formula	symmetry	functional	remark	result
B4C (010) covered by TaMoN (001)	-	r2SCAN+rVV10 with HSE06 band edges	this method failed a lab check: a barrier's change between two metals on one substrate	E_c − E_F at the interface 2.61 eV; E_F − E_v at the interface 1.18 eV
PbI2 (0001) covered by Au (111)	-	r2SCAN+rVV10 with HSE06 band edges	this method failed a lab check: a barrier's change between two metals on one substrate	E_c − E_F at the interface 0.0708 eV; E_F − E_v at the interface 2.13 eV
Ta3Ru on an a-HfSiO4 substrate	-	r2SCAN with HSE06 band edges	a learned potential made the glass; doubtful	E_F − E_v at the interface 4.69 eV
NbSi2 (10-10) on a tetragonal HfO2 (101) substrate	-	r2SCAN+rVV10	this method failed a lab check: work of separation	interfacial work of separation 1.61 J m⁻²
Zr3AlC2 MAX phase	-	r2SCAN meta-GGA	-	volume 16.0 Å^3/atom
RbYS2 (0001) on top of Ag2BaSnSe4 (010)	-	r2SCAN+rVV10 with HSE06 band edges	-	VBM of RbYS2 relative to Ag2BaSnSe4 0.600 eV; CBM of RbYS2 relative to Ag2BaSnSe4 2.95 eV
Ca(OH)2 on BiBrTe	-	r2SCAN+rVV10 with HSE06 band edges	this method failed a lab check: barrier for holes	VBM of BiBrTe relative to Ca(OH)2 0.268 eV
cubic CdSe (110) on top of Mg3P2 (110)	-	r2SCAN+rVV10 with HSE06 band edges	-	VBM of CdSe relative to Mg3P2 -0.0870 eV; CBM of CdSe relative to Mg3P2 -0.928 eV
Au (111) on a ZrGeO4 (001) substrate	-	r2SCAN+rVV10	-	d_min (film–substrate) 2.61 Å; interfacial dipole 0.486 eV
GaP (111)B on top of MgBr2 (0001)	-	r2SCAN+rVV10 with HSE06 band edges	-	VBM of GaP relative to MgBr2 3.61 eV; CBM of GaP relative to MgBr2 0.367 eV
Hg0.0625Cd0.375Mg0.5625S/Cd0.4375Mg0.5625S0.875Te0.125 heterostructure, coherently strained to (001)-oriented Cd0.4375Mg0.5625S	-	HSE06 with spin–orbit coupling	-	CBM of Cd0.4375Mg0.5625S0.875Te0.125 relative to Hg0.0625Cd0.375Mg0.5625S 0.0680 eV; VBM of Hg0.0625Cd0.375Mg0.5625S relative to Cd0.4375Mg0.5625S0.875Te0.125 -0.614 eV; calculated energy gap of Hg0.0625Cd0.375Mg0.5625S 3.08 eV; calculated energy gap of Cd0.4375Mg0.5625S0.875Te0.125 2.53 eV
AlAs (110) on top of Ba3Nb2O8 (01-15)	-	r2SCAN+rVV10 with HSE06 band edges	-	VBM of AlAs relative to Ba3Nb2O8 3.16 eV; CBM of AlAs relative to Ba3Nb2O8 -1.05 eV
SiGe (110) on a MgV2O6 (001) substrate	-	r2SCAN+rVV10	-	interfacial work of separation 0.860 J m⁻²; d_min (film–substrate) 1.71 Å; interfacial dipole 0.357 eV
monoclinic HfO2 (10-1) on a triclinic HfZrO4 (101) [baddeleyite (-101)] substrate	-	r2SCAN+rVV10	-	interfacial work of separation 3.73 J m⁻²; d_min (film–substrate) 2.04 Å; interfacial dipole -0.00395 eV
SiC (110) (F-43m) covered by Sb (0001)	-	r2SCAN+rVV10 with HSE06 band edges	this method failed a lab check: a barrier's change between two metals on one substrate	E_c − E_F at the interface 0.394 eV; E_F − E_v at the interface 1.83 eV
Pnma Bi2S3(100) on P4/nmm LaOF(101), fit 2	-	r2SCAN+rVV10	-	interfacial work of separation 0.418 J m⁻²; d_min (film–substrate) 2.31 Å; interfacial dipole 0.587 eV
TaO2 (100) on a SiO2 (101) (I-42d) substrate	-	r2SCAN+rVV10	-	d_min (film–substrate) 1.64 Å
W2C (010) on a BeS (110) substrate	-	r2SCAN+rVV10	this method failed a lab check: work of separation	interfacial work of separation 2.25 J m⁻²
HfSi2 (001) on a rhombohedral LaAlO3 (10-14) substrate	-	r2SCAN+rVV10	-	d_min (film–substrate) 1.77 Å; interfacial dipole 1.04 eV
InSe (0001) (P-6m2) on top of ScAlN2 (010) [wurtzite (10-10)]	-	r2SCAN+rVV10 with HSE06 band edges	-	VBM of InSe relative to ScAlN2 -0.455 eV; CBM of InSe relative to ScAlN2 -3.56 eV
Bi2In4S9 (001) on top of La2Zr2O7 (110)	-	r2SCAN+rVV10 with HSE06 band edges	-	VBM of Bi2In4S9 relative to La2Zr2O7 1.78 eV; CBM of Bi2In4S9 relative to La2Zr2O7 -1.46 eV
CaO (100) on top of K2PtCl4 (001)	-	r2SCAN+rVV10 with HSE06 band edges	-	VBM of CaO relative to K2PtCl4 0.534 eV; CBM of CaO relative to K2PtCl4 2.77 eV
Cu2CdSnTe4 (001) on a Mg3Sb2 (10-11) substrate	-	r2SCAN+rVV10	-	interfacial work of separation 0.550 J m⁻²; d_min (film–substrate) 2.56 Å; interfacial dipole 0.746 eV
Zn (0001) on an AlAs (110) substrate	-	r2SCAN+rVV10	-	d_min (film–substrate) 2.50 Å; interfacial dipole -0.317 eV
Ag2GeS3 (100) covered by NdGa2 (0001)	-	r2SCAN+rVV10 with HSE06 band edges	this method failed a lab check: a barrier's change between two metals on one substrate; 4f levels left out	E_c − E_F at the interface -0.319 eV; E_F − E_v at the interface 1.94 eV
NiGe on AlGaAs2(110)	-	r2SCAN meta-GGA	-	interfacial energy 1.19 J m⁻²
HfSiO4 (110) on a monoclinic Ga2O3 (100) substrate	-	r2SCAN+rVV10	-	interfacial work of separation 0.669 J m⁻²; d_min (film–substrate) 2.01 Å; interfacial dipole -0.140 eV
ZnS0.125Te0.875/Cd0.875Mg0.125S0.6875Se0.3125 heterostructure, coherently strained to (001)-oriented InP	-	HSE06 with spin–orbit coupling	-	CBM of Cd0.875Mg0.125S0.6875Se0.3125 relative to ZnS0.125Te0.875 -1.19 eV; VBM of ZnS0.125Te0.875 relative to Cd0.875Mg0.125S0.6875Se0.3125 1.26 eV; calculated energy gap of ZnS0.125Te0.875 1.95 eV; calculated energy gap of Cd0.875Mg0.125S0.6875Se0.3125 2.02 eV
C2/m Nb6C5(11-1) on Pm-3m LiTl(100)	-	r2SCAN+rVV10	-	interfacial work of separation 2.22 J m⁻²; d_min (film–substrate) 2.02 Å; contact potential across the interface 1.72 eV
HgCdTe2 (001) [zincblende (100)] on a cubic SrZrO3 (100) substrate	-	r2SCAN+rVV10	-	interfacial work of separation 0.503 J m⁻²; d_min (film–substrate) 2.32 Å; interfacial dipole 1.41 eV
CuGePSe	Pca21, #29	r2SCAN meta-GGA	-	modulus of rigidity (G) 41 GPa; elastic modulus (E) 105 GPa
GaAs0.25P0.5Sb0.25/In0.5Ga0.5As0.125P0.8125Sb0.0625 on GaAs(001)	-	HSE06 with spin–orbit coupling	-	CBM of In0.5Ga0.5As0.125P0.8125Sb0.0625 relative to GaAs0.25P0.5Sb0.25 -0.260 eV; VBM of GaAs0.25P0.5Sb0.25 relative to In0.5Ga0.5As0.125P0.8125Sb0.0625 0.278 eV; calculated energy gap of GaAs0.25P0.5Sb0.25 1.50 eV; calculated energy gap of In0.5Ga0.5As0.125P0.8125Sb0.0625 1.52 eV